Compound  Space group  System  Method  Remark  Result
orthorhombic W2Re  Fmmm, No. 69  (001) biaxial strain, ε_∥ = +2%, ε_⊥ = 0  SevenNet-l3i5 (machine-learned potential)  -  strain energy 27.51 meV/atom; ⟨σ_∥⟩ (tension positive) 13.12 GPa
KB2C6  Amm2  +1.5% uniaxial strain along [010], other dimensions held  SevenNet-0 (machine-learned potential)  -  strain energy 3.748 meV/atom; uniaxial stress (tension positive) 5.660 GPa
orthorhombic Mn5FeSn2  Amm2, No. 38  under uniaxial strain of -2% in the [010] direction  PET-OMat-S (machine-learned potential)  -  strain energy 3.724 meV/atom; uniaxial stress (tension positive) -4.651 GPa
monoclinic Mg2GeSiN4  Pc, No. 7  under uniaxial strain of -0.75% in the [001] direction  SevenNet-l3i5 (machine-learned potential)  -  strain energy 0.431 meV/atom; uniaxial stress (tension positive) -1.597 GPa
tellurium-I  -  (0001) biaxial strain, ε_∥ = +2%, ε_⊥ = 0  r2SCAN meta-GGA  -  strain energy 1.734 meV/atom; ⟨σ_∥⟩ (tension positive) 0.458 GPa
high quartz (silicon dioxide)  -  (10-10) biaxial strain, ε_∥ = +2.4%, ε_⊥ = 0  SevenNet-0 (machine-learned potential)  -  strain energy 15.09 meV/atom; ⟨σ_∥⟩ (tension positive) 6.939 GPa
orthorhombic Ti2TaNbAl12  Pmmm, No. 47  uniaxial [100] strain of +2%, laterally clamped  SevenNet-l3i5 (machine-learned potential)  -  strain energy 3.143 meV/atom; uniaxial stress (tension positive) 3.115 GPa
trigonal HfSnPtSe6  P3m1, No. 156  under uniaxial strain of +1% in the [1-100] direction  DFT-LDA  -  strain energy 0.730 meV/atom; uniaxial stress (tension positive) 1.051 GPa
ZrSnS4  -  2D sheet, uniaxial ΔL/L_0 = +1% along the in-plane direction orthogonal to a shortest lattice vector  MACE-MPA-0 (machine-learned potential)  -  strain energy 0.756 meV/atom; uniaxial stress as force per unit width (positive for tension) 0.596 N/m
orthorhombic ordered FeS0.25Te0.75  Pmm2, No. 25  ε_biax = +2% in the (100) plane  PET-OMat-S (machine-learned potential)  -  strain energy 1.005 meV/atom; ⟨σ_∥⟩ (tension positive) 0.358 GPa
antimony sulfide  -  2D sheet, biaxially strained in plane by +1%  PET-OMAD-S+D3(BJ) (machine-learned potential)  -  strain energy 1.127 meV/atom; mean in-plane 2D stress (positive = tensile) 0.697 N/m
trigonal selenium  P3_221, No. 154  under uniaxial strain of -2.25% in the [11-20] direction  PBEsol+D3(BJ)  doubtful: it relaxed to a cell whose proportions differ from the given one's by over 8%  strain energy 1.824 meV/atom; uniaxial stress (tension positive) -1.004 GPa
orthorhombic In2Sb2PAs3  Pmm2, No. 25  +2.25% shear deformation between [010] and [001]  DFT (PBEsol)  -  strain energy 0.368 meV/atom; shear stress component 0.190 GPa
Zr2Sn2SSe7  -  2D sheet, uniaxial ΔL/L_0 = +2.4% along the in-plane direction orthogonal to a shortest lattice vector  PET-MAD-S 1.6 (machine-learned potential)  -  strain energy 3.765 meV/atom; uniaxial stress as force per unit width (positive for tension) 1.208 N/m
rhombohedral ordered RuGe0.25Si0.75  R3, No. 146  (0001) biaxial strain, ε_∥ = +1.5%, ε_⊥ = 0  PET-OMat-S (machine-learned potential)  -  strain energy 8.237 meV/atom; ⟨σ_∥⟩ (tension positive) 6.253 GPa
cubic CoNi3Al4  Im-3m, No. 229  ε_biax = +1% in the (001) plane  MEAM (force field)  -  strain energy -0.845 meV/atom; ⟨σ_∥⟩ (tension positive) -1.213 GPa